{"formula": "CoNiSi4", "sg": "No. 166", "xc": "LDA", "density of electronic states g(E) within roughly 0.2 eV on either side of the Fermi level [states/eV per atom]": 0.203}
{"formula": "MgSnBr6", "case": "freestanding sheet", "xc": "LDA+U", "valence band maximum below the vacuum level [eV]": 7.3}
{"formula": "PbCd2F6", "sg": "No. 139", "case": "(001) in-plane biaxial strain of +3%", "xc": "PBE", "a-axis lattice constant [Å]": 4.081, "c [Å]": 16.78, "mass per unit volume [g cm⁻³]": 6.490, "⟨dNN⟩ [Å]": 2.448, "shortest center-to-vertex distance in the Pb coordination polyhedron [Å]": 2.556, "maximum first-shell bond length around lead [Å]": 2.556}
{"formula": "B2AsSb", "sg": "No. 115", "xc": "PBE", "calculated band gap [eV]": 0.9}